DFT results

compound	symmetry	system	method	remark	result
tetragonal Y2TaPd9	P4/mmm	neutral Pd monovacancy (site 4 of 4), cell size N_atoms = 24	r2SCAN meta-GGA	-	DOS within ~0.4 eV of EF 0.202 states/eV per atom
monoclinic Ba4Se2IBr	P2/m	-	r²SCAN+D3(BJ)-ATM	-	DOS within ~0.4 eV of EF 0.433 states/eV per atom
SrIr5Zn7	C2	-	r²SCAN+SOC	-	DOS within ~0.4 eV of EF 0.545 states/eV per atom
tetragonal ordered MgGa4.5Al0.5	P4/mmm	Zn incorporated on the Ga sublattice (site 1 of 4), substituted fraction x = 1/18	r²SCAN+D3(BJ)	-	DOS within ~0.4 eV of EF 0.341 states/eV per atom
tetragonal CaIrFeGe2	I-4m2	Cu incorporated on the Fe sublattice, substituted fraction x = 1/5	r2SCAN meta-GGA	-	DOS within ~0.4 eV of EF 0.509 states/eV per atom; spin polarization P close to the Fermi level -6.95 %; net spin magnetic moment per cell 10.99 μB; max. atomic spin moment ms 2.802 μB
cubic Ba2YPdO6	Fm-3m	Zr incorporated on the Y sublattice, substituted fraction x = 1/4	r²SCAN+SOC	-	DOS within ~0.4 eV of EF 0.647 states/eV per atom
PtTe2	P-3m1	-	r2SCAN meta-GGA	-	DOS within ~0.4 eV of EF 0.370 states/eV per atom
orthorhombic CaPbCu2As2F2	Imma	-	DFT (PBEsol)	-	DOS within ~0.4 eV of EF 0.373 states/eV per atom; maximum phonon frequency at Γ (simulation cell) 361.4 cm^-1; mixing enthalpy with respect to P4/nmm CaCuAsF and P4/nmm PbCuAsF -3.404 meV per atom
CuAl2-type Ta2Ni	-	Na incorporated on the Ta sublattice, substituted fraction x = 1/16	r2SCAN meta-GGA	-	DOS within ~0.4 eV of EF 0.857 states/eV per atom
orthorhombic CoCu6Al	Pmmm	Fe incorporated on the Co sublattice, substituted fraction x = 1/4	r2SCAN meta-GGA	-	DOS within ~0.4 eV of EF 0.372 states/eV per atom; spin polarization P close to the Fermi level -5.59 %; net spin magnetic moment per cell 1.086 μB; max. atomic spin moment ms 3.076 μB
Sc5Fe2Cu	Fmmm	Li substituting for Cu, 1 in 4	r²SCAN+rVV10+SOC	-	DOS within ~0.4 eV of EF 1.087 states/eV per atom
CaPt3PdB	P6/mmm	-	DFT (PBEsol)	-	DOS within ~0.4 eV of EF 0.441 states/eV per atom
Sc3Fe8Ga	R3m	-	WC	-	DOS within ~0.4 eV of EF 0.826 states/eV per atom; spin polarization P close to the Fermi level -6.72 %; max. atomic spin moment ms 1.774 μB
Li4Pt3Si	R32	Sb substituting for Si, 1 in 4	r2SCAN meta-GGA	-	DOS within ~0.4 eV of EF 0.253 states/eV per atom
MgLaPt	P4/nmm	Au substituting for Pt, 1 in 8	SCAN	-	DOS within ~0.4 eV of EF 0.667 states/eV per atom
antiperovskite MgCo3C	Pm-3m	Cu substituting for Mg, 25% Cu	HSE06 hybrid DFT	doubtful: the run may have ended in a false, metastable or unconverged electronic or spin state	DOS within ~0.4 eV of EF 0.346 states/eV per atom; spin polarization P close to the Fermi level -48.65 %; net spin magnetic moment per cell 20.92 μB; max. atomic spin moment ms 1.834 μB
tetragonal Y2IrAuC	P4/mmm	Ni incorporated on the Au sublattice, 12.5% Ni doping	rev-vdW-DF2	-	DOS within ~0.4 eV of EF 0.396 states/eV per atom
tetragonal Cu3SbTe4	I-42m	-	r2SCAN meta-GGA	-	DOS within ~0.4 eV of EF 0.355 states/eV per atom
tetragonal MgFePd6	P4/mmm	-	HSE06 hybrid DFT	-	DOS within ~0.4 eV of EF 0.512 states/eV per atom; spin polarization P close to the Fermi level -43.38 %; max. atomic spin moment ms 3.811 μB
tetragonal Zr2Zn3	P4/mbm	-	vdW-DF2	-	DOS within ~0.4 eV of EF 0.547 states/eV per atom
ScHfZnIn	P4mm	Ga substituting for Zn, 1 in 8	DFT (PBEsol)	-	DOS within ~0.4 eV of EF 0.765 states/eV per atom
rhombohedral Mn2CrGeS6	R3	neutral S monovacancy (site 2 of 2), cell size N_atoms = 30	HSE06 hybrid DFT	-	DOS within ~0.4 eV of EF 0.192 states/eV per atom; spin polarization P close to the Fermi level 42.34 %; net spin magnetic moment per cell 32.37 μB; max. atomic spin moment ms 4.104 μB
tetragonal Zr2PdAu3	P4mm	neutral Pd on the Au site (next to 5 Au and 5 Zr), cell size N_atoms = 24	HSE12s	-	DOS within ~0.4 eV of EF 0.308 states/eV per atom
trigonal Sc6IrTe2	P31m	Pb incorporated on the Ir sublattice, substituted fraction x = 1/6	r2SCAN meta-GGA	-	DOS within ~0.4 eV of EF 0.944 states/eV per atom